compound, space group, functional, calculated band gap [eV], experiment
NaMn(CN)3, R-3, r²SCAN, 0.18, -
Tl3Bi2Br9, P-3m1, PBE, 2.54, -
Fe3AlO6, Pna21, r²SCAN, 1.59, -
FeO, Immm, r2SCAN+U+rVV10, 1.52, -
diamond cubic silicon, -, HSE06, 1.13, band gap = 1.12 eV (diamond structure)
Ti2Cu, I4/mcm, PBE, 0.00, -
beta-BBO (BBO), -, HSE06 with spin-orbit coupling, 6.61, "band gap = 6.43 eV (β, single crystal, 298 K, direct)"
NaAuS2, Pmmm, HSE06, 0.70, -
CaBeAs2, P21/m, HSE06, 0.00, -
lithium metasilicate, Aem2, r²SCAN, 5.75, -
FeGe3O7(OH), Pm, r²SCAN, 1.89, -
Hf2Rh, I4/mcm, PBE, 0.00, "Hf2Rh (Ti2Ni type, Fd-3m): band gap = 0 eV (a metal, no gap)"